Simulation summary

SiH₂* dissociation to SiH* and H* on the Co/Si-terminated CoSi(100) surface with 12.8 preadsorbed Si atoms per nm², slab area 1.17 × 10⁻¹⁴ cm² per cell by r2SCAN+rVV10//rev-vdW-DF2 (remark: not checked against measurements; the surface itself rearranges; the layer rearranges into a higher form than its reference, and a lower one may exist; the slab's lower magnetic state isn't used) => ΔEr (each adsorbed species calculated separately) 0.45 eV
a-InGaZnO₄ (low density, 5.24 g/cc), O atom (bonded to 2 In and 2 Zn; 2.98 Å from the defect) at interstitial H (charge -1; as a hydroxyl; nearest metals Zn at 2.7 Å, In at 2.8 Å, Ga at 2.8 Å, In at 3.0 Å and Zn at 3.1 Å) by r2SCAN (remark: not checked against measurements; a learned potential made the glass; metals trap two of the electrons, and in HSE06 such forms are almost never as stable as charge +1; includes a lasting rearrangement of the glass; without the cell's charged background, about 0.2 eV higher per unit of positive charge; with the core hole its sign may differ) => initial-state O 1s core-level binding energy shift relative to the O average in the defect-free film 0.24 eV, initial-state O 1s core-level binding energy shift relative to the same atom in the defect-free structure -0.25 eV
dissociation step *CCHCO → *CHC + *CO on the (110) facet of Mo by RPBE//rev-vdW-DF2 (remark: not checked against measurements) => ΔEr (each adsorbed species calculated separately) -0.75 eV
gaseous GeCl(NH2)2, name: diamidochlorogermanium by r2SCAN-D4//ωB97X-D3(BJ) (remark: not checked against measurements) => vertical ionization energy 8.29 eV, adiabatic ionization potential 6.96 eV, vertical EA 1.34 eV, EA (adiabatic) 2.30 eV, vertical detachment energy of the anion 3.27 eV
L12 NbZn₃ by rev-vdW-DF2 (remark: not checked against measurements) => heat of formation -0.17 eV atom⁻¹
a-Ta₃N₅, reaction Ta-N + H2O → Ta-OH + H-N of one molecule with one Ta-N bond, 3 typical bonds, averaged by r2SCAN on r2SCAN+rVV10 geometries (remark: the same calculation in r2SCAN+rVV10 missed its lab check on reaction energies; a learned potential made the glass; the search is unsure in glasses with a metal; many such bonds gave no path; at some sites the attacked bond doesn't fully break) => energy change on reaction, starting from the free gas and the gas-free glass (negative when favoured) -0.53 eV
the reaction cyclo[CH(SiH)CHCHCHCH]* → (Cp)* + SiH* on Si-terminated C54-TiSi2(111) by harmonic transition-state theory on optB88-vdW//rev-vdW-DF2 (remark: the same calculation in rev-vdW-DF2 missed its lab check on barriers; the surface itself rearranges) => common logarithm of the rate constant of the back reaction in s⁻¹ per site, at 300 °C and unit coverages 7.3
amorphous HfO2 with 6.7 OH per nm², reaction O-H* + MoO2Cl2 → O-MoOCl2(OH)*, 1.19 nm² cell by rev-vdW-DF2//r2SCAN+rVV10 (remark: not checked against measurements; one patch of a glass that a learned potential made) => reaction energy to the adsorbed products, relative to the separated reactants -1.26 eV
4H-SiC (P6₃mc), Cᵢ-B_C complex, 4H polytype, charge -1, Cs symmetry, local vibrational mode: the 3rd highest of 3 found about its light atoms, in a phonon gap by r2SCAN => fraction of the mode's kinetic energy localized on the defect's C atom 0.32, greater of the fractional contributions to the mode kinetic energy from the 2 Si neighbours 1.78 Å away from the C of the defect 0.12, kinetic energy fraction of the mode localized on the smaller contributor of the 2 Si neighbors at 1.78 Å from the defect C 0.11, fraction of the mode's kinetic energy on a nearby C atom 0.09, angle between the c axis and the displacement of the defect C atom 57 °
Si₂H₆ adsorption complex on OH-covered amorphous SiO₂, with 4.1 OH groups/nm², intact molecule, surface coverage 0.69 nm^-2 by r2SCAN+rVV10 (remark: one small patch, and a learned potential made the glass; the surface is metastable, as it has a lower form) => surface deformation energy 0.01 eV, adsorbate distortion energy 0.02 eV, interaction energy of the deformed adsorbate and surface -0.54 eV, ΔEc,nl on adsorption (nonlocal dispersion term) -0.30 eV
(0001) surface of β-Si₃N₄ with NH₂ and NH coverages of 6.0 and 6.0 nm⁻², N atom (in C7H13N2Zr; bonded to 2 C and Zr; accepting an H bond from N) of the adsorbed product of the step N-Zr(C5H5)(NMe2)2* + NH3 → N-Zr(C5H5)(NH2)(NMe2)* + HNMe2 (earlier: ZrCp(NMe2)3 binds at N-H and loses NMe2 as HNMe2), areal coverage of 0.67 per square nanometer by r2SCAN ΔSCF on r2SCAN+rVV10 geometries (remark: not checked against measurements; the product may have lower forms) => N 1s core-level shift relative to N bonded to 2 C and Zr in gas-phase ZrCp(NMe2)3 -1.16 eV, initial-state part of the N 1s shift (relative to N bonded to 2 C and Zr in gaseous ZrCp(NMe2)3) -0.42 eV, final-state (screening) part of the N 1s shift (relative to N bonded to 2 C and Zr in gaseous ZrCp(NMe2)3) -0.74 eV
an isolated pair of neutral Sc and Ti atoms, lowest electronic state found by scalar-relativistic r2SCAN => energy of the next electron configuration found above the lowest at 1.2 Å separation 0.08 eV, energy of the next electron configuration found above the lowest at 1.3 Å separation 0.09 eV, energy of the next electron configuration found above the lowest at 1.4 Å separation 0.22 eV, energy of the next electron configuration found above the lowest at 1.5 Å separation 0.34 eV, energy of the next electron configuration found above the lowest at 1.6 Å separation 0.27 eV, energy of the next electron configuration found above the lowest at 1.8 Å separation 0.03 eV
Al vacancy on Al/Y-terminated D019 Al3Y(10-10), non-reconstructed surface, lowest-γ termination by PBEsol + transition-state theory with r2SCAN vibrations (remark: the same calculation in r2SCAN missed its lab check on pure metals' adatoms) => log10 of the defect diffusion coefficient along [001] in cm²/s at 300 °C -9.0, decimal logarithm of the thickness-weighted surface mass diffusivity δD in cm³/s at 100 °C, [001] direction, in the stoichiometric crystal -35.3, decimal logarithm of the thickness-weighted surface mass diffusivity δD in cm³/s at 300 °C, [001] direction, in the stoichiometric crystal -25.9, decimal logarithm of the thickness-weighted surface mass diffusivity δD in cm³/s at 400 °C, [001] direction, in the stoichiometric crystal -23.3
the reaction NiO(dmap)* → Ni(dmap)* + O* on Ni(111), dmap: 1-dimethylamino-2-propoxide by r2SCAN+rVV10//rev-vdW-DF2 (remark: the same calculation in rev-vdW-DF2 missed its lab check) => forward barrier Ea,fwd, referenced to the adsorbed reactant 0.36 eV
hexagonal TaB₂ (P6/mmm), V_B×, referenced to elemental B by r2SCAN+rVV10 on rescaled r2SCAN geometries (remark: not checked against measurements; the real crystal is probably full of vacancies, unlike this ideal one) => formation energy E_f -0.57 eV
diamond cubic Si, Ag_Si, ground-state structure at each charge state q by r2SCAN (remark: the spin is unsure) => (0/-) thermodynamic transition level above the valence band edge 0.49 eV, pressure coefficient of ε(0/-1) − EV -10 meV/GPa, pressure coefficient of the energy separation from the (0/-1) level up to the CBM -8 meV/GPa; vs measured: Si (Fd-3m): defect level above the valence band 0.34 eV (for Ag, 300 K, acceptor)